Computed values

According to DFT-r2SCAN, scheelite lutetium lithium fluoride has a formation energy of -4.01 eV per atom.
According to r²SCAN+rVV10, EuAg12Cd5Sn5SiTe12Se12 (space group C2) (remark: the magnetic order is undecided) has a magnetic moment per atom of 0.14 μB per atom.
At the PBE0 level, rock-salt BaO (space group Fm-3m) shows a calculated smallest direct gap of 4.03 eV, a theoretical density of 6.02 g/cm^3 and an energy relative to competing phases of -509 meV per atom. Experiment gives it a smallest direct gap of 3.98 eV (NaCl type, single crystal, 2 K, direct gap at X point) and a density of 5.992 g/cm³ (rock salt, 298 K, X-ray density).
At the DFT-r2SCAN level, Na2Sr4O10 (space group P-1, no. 2) shows a bulk elastic modulus of 56 GPa.